First-principles data

CrTa4NbSi6 (P2/m) was studied in HSE, where its ΔHf equals -0.05 eV per atom.

Ti3Ag2Al (P4/mmm) was studied in GGA-PBEsol, where its ΔHf equals -0.13 eV per atom.

Within r²SCAN, CNb5Sn3 (P63/mcm) is found to have a ΔHf of -0.30 eV per atom.

O8S2TlV (C2/m) was studied in LDA (remark: doubtful: it includes the strain energy of another functional's geometry), where its ΔHf equals -1.78 eV per atom.

Within PET-OMat-S (machine-learned potential), Al5As5ScSe (P1) is found to have a ΔHf of -0.43 eV per atom.

Within GGA-PBEsol, CrPPt6 (P4/mmm) is found to have a ΔHf of -0.07 eV per atom.

NiAuIn (Imma) was studied in r²SCAN, where its ΔHf equals -0.17 eV per atom.

Within GGA-PBEsol, InBSbAs (Pmm2) is found to have a ΔHf of 0.32 eV per atom.